{"compound": "overlayer of Cl atoms on the mixed Mo/Si termination of tetragonal MoSi2(110)", "system": "A = 1.25 nm²", "method": "harmonic free energies on optB88-vdW//rev-vdW-DF2", "remark": "not checked against measurements; rough, and ignores reactions", "equilibrium coverage (200 °C, under 10 Pa of Cl2) [per nm²]": 9.6, "equilibrium coverage (300 °C, under 10 Pa of Cl2) [per nm²]": 9.6, "equilibrium coverage (400 °C, under 10 Pa of Cl2) [per nm²]": 9.6}
{"compound": "F adatom overlayer on Hf/N-terminated HfN(100)", "system": "A = 1.03 nm²", "method": "harmonic free energies on RPBE//rev-vdW-DF2", "remark": "not checked against measurements; rough, and ignores reactions; a lower bound, as no denser layer was counted", "equilibrium coverage (200 °C, under 10 Pa of F2) [per nm²]": 19.5, "equilibrium coverage (300 °C, under 10 Pa of F2) [per nm²]": 19.5, "equilibrium coverage (400 °C, under 10 Pa of F2) [per nm²]": 19.5}
{"compound": "an adlayer of CO on Si-terminated Mo5Si3(110)", "system": "1.01 nm² cell", "method": "harmonic free energies on RPBE//rev-vdW-DF2", "remark": "not checked against measurements; rough, and ignores reactions", "equilibrium coverage (200 °C, under 10 Pa of CO) [per nm²]": 1.0, "equilibrium coverage (300 °C, under 10 Pa of CO) [per nm²]": 0.0, "equilibrium coverage (400 °C, under 10 Pa of CO) [per nm²]": 0.0}
{"compound": "an adlayer of CO on Si-terminated HfSi(210) (axes b < c < a)", "system": "1.07 nm² cell", "method": "harmonic free energies on RPBE//rev-vdW-DF2", "remark": "not checked against measurements; rough, and ignores reactions", "equilibrium coverage (200 °C, under 10 Pa of CO) [per nm²]": 0.0, "equilibrium coverage (300 °C, under 10 Pa of CO) [per nm²]": 0.0, "equilibrium coverage (400 °C, under 10 Pa of CO) [per nm²]": 0.0}
{"compound": "layer of surface-bound I atoms on (021)-oriented ZrSi2 with silicon termination (unit cell with c < a < b)", "system": "A = 0.92 nm²", "method": "harmonic free energies on rev-vdW-DF2", "remark": "not checked against measurements; rough, and ignores reactions; a lower bound, as no denser layer was counted", "equilibrium coverage (200 °C, under 10 Pa of I2) [per nm²]": 6.6, "equilibrium coverage (300 °C, under 10 Pa of I2) [per nm²]": 6.6, "equilibrium coverage (400 °C, under 10 Pa of I2) [per nm²]": 6.6}
{"compound": "an adlayer of NO on Si/Ti-terminated C54-TiSi2(131) (axes a < b < c)", "system": "1.11 nm² cell", "method": "harmonic free energies on RPBE//rev-vdW-DF2", "remark": "not checked against measurements; rough, and ignores reactions; a lower bound, as no denser layer was counted", "equilibrium coverage (200 °C, under 10 Pa of NO) [per nm²]": 5.4}
{"compound": "O-covered Co(0001) surface (atomic O adlayer)", "system": "A = 0.85 nm²", "method": "harmonic free energies on optB88-vdW//rev-vdW-DF2", "remark": "not checked against measurements; rough, and ignores reactions", "equilibrium coverage (200 °C, under 10 Pa of O2) [per nm²]": 16.5, "equilibrium coverage (300 °C, under 10 Pa of O2) [per nm²]": 15.3, "equilibrium coverage (400 °C, under 10 Pa of O2) [per nm²]": 14.1}
{"compound": "NH3 on W(110)", "system": "A = 1.14 nm²", "method": "harmonic free energies on r²SCAN+rVV10//rev-vdW-DF2", "remark": "rough, and ignores reactions", "equilibrium coverage (200 °C, under 10 Pa of NH3) [per nm²]": 0.9, "equilibrium coverage (300 °C, under 10 Pa of NH3) [per nm²]": 0.0, "equilibrium coverage (400 °C, under 10 Pa of NH3) [per nm²]": 0.0}
{"compound": "NH3 on Pt(111)", "system": "A = 1.29 nm²", "method": "harmonic free energies on optB88-vdW//rev-vdW-DF2", "remark": "rough, and ignores reactions", "equilibrium coverage (200 °C, under 10 Pa of NH3) [per nm²]": 0.8, "equilibrium coverage (300 °C, under 10 Pa of NH3) [per nm²]": 0.0, "equilibrium coverage (400 °C, under 10 Pa of NH3) [per nm²]": 0.0}
{"compound": "an adlayer of atomic Cl on Si/Ti-terminated Ti5Si3(0001)", "system": "1.44 nm² cell", "method": "harmonic free energies on RPBE//rev-vdW-DF2", "remark": "not checked against measurements; rough, and ignores reactions; a lower bound, as no denser layer was counted", "equilibrium coverage (200 °C, under 10 Pa of Cl2) [per nm²]": 8.3, "equilibrium coverage (300 °C, under 10 Pa of Cl2) [per nm²]": 8.3, "equilibrium coverage (400 °C, under 10 Pa of Cl2) [per nm²]": 8.3}
{"compound": "NH3 on Ni(111)", "system": "A = 0.85 nm²", "method": "harmonic free energies on optB88-vdW//rev-vdW-DF2", "remark": "not checked against measurements; rough, and ignores reactions", "equilibrium coverage (200 °C, under 10 Pa of NH3) [per nm²]": 0.0, "equilibrium coverage (300 °C, under 10 Pa of NH3) [per nm²]": 0.0, "equilibrium coverage (400 °C, under 10 Pa of NH3) [per nm²]": 0.0}
{"compound": "NH3 on Ru(10-11)", "system": "A = 0.93 nm²", "method": "harmonic free energies on RPBE//rev-vdW-DF2", "remark": "rough, and ignores reactions", "equilibrium coverage (200 °C, under 10 Pa of NH3) [per nm²]": 0.0, "equilibrium coverage (300 °C, under 10 Pa of NH3) [per nm²]": 0.0, "equilibrium coverage (400 °C, under 10 Pa of NH3) [per nm²]": 0.0}
{"compound": "I/NiAl(100) adlayer system with atomic I on the Al termination", "system": "A = 1.0 nm²", "method": "harmonic free energies on RPBE//rev-vdW-DF2", "remark": "not checked against measurements; rough, and ignores reactions", "equilibrium coverage (200 °C, under 10 Pa of I2) [per nm²]": 7.0, "equilibrium coverage (300 °C, under 10 Pa of I2) [per nm²]": 7.0, "equilibrium coverage (400 °C, under 10 Pa of I2) [per nm²]": 7.0}
{"compound": "an adlayer of NH3 on Si-terminated CoSi2(111)", "system": "1.12 nm² cell", "method": "harmonic free energies on r²SCAN+rVV10//rev-vdW-DF2", "remark": "not checked against measurements; rough, and ignores reactions", "equilibrium coverage (200 °C, under 10 Pa of NH3) [per nm²]": 0.0, "equilibrium coverage (300 °C, under 10 Pa of NH3) [per nm²]": 0.0, "equilibrium coverage (400 °C, under 10 Pa of NH3) [per nm²]": 0.0}
{"compound": "NH3 on Ir(211)", "system": "A = 1.09 nm²", "method": "harmonic free energies on rev-vdW-DF2", "remark": "rough, and ignores reactions", "equilibrium coverage (200 °C, under 10 Pa of NH3) [per nm²]": 0.9, "equilibrium coverage (300 °C, under 10 Pa of NH3) [per nm²]": 0.9, "equilibrium coverage (400 °C, under 10 Pa of NH3) [per nm²]": 0.0}
{"compound": "PF3-covered Al-terminated RuAl(100)", "system": "A = 1.07 nm²", "method": "harmonic free energies on rev-vdW-DF2", "remark": "not checked against measurements; rough, and ignores reactions", "equilibrium coverage (300 °C, under 10 Pa of PF3) [per nm²]": 1.9, "equilibrium coverage (400 °C, under 10 Pa of PF3) [per nm²]": 0.9}
{"compound": "an adlayer of atomic I on Sc/Si-terminated ScSi(010) (axes c < a < b)", "system": "1.16 nm² cell", "method": "harmonic free energies on RPBE//rev-vdW-DF2", "remark": "not checked against measurements; rough, and ignores reactions", "equilibrium coverage (200 °C, under 10 Pa of I2) [per nm²]": 6.0, "equilibrium coverage (300 °C, under 10 Pa of I2) [per nm²]": 5.2, "equilibrium coverage (400 °C, under 10 Pa of I2) [per nm²]": 5.2}
{"compound": "PF3-covered Si-terminated Mo3Si(110)", "system": "A = 1.35 nm²", "method": "harmonic free energies on rev-vdW-DF2", "remark": "not checked against measurements; rough, and ignores reactions", "equilibrium coverage (200 °C, under 10 Pa of PF3) [per nm²]": 2.2, "equilibrium coverage (300 °C, under 10 Pa of PF3) [per nm²]": 0.0, "equilibrium coverage (400 °C, under 10 Pa of PF3) [per nm²]": 0.0}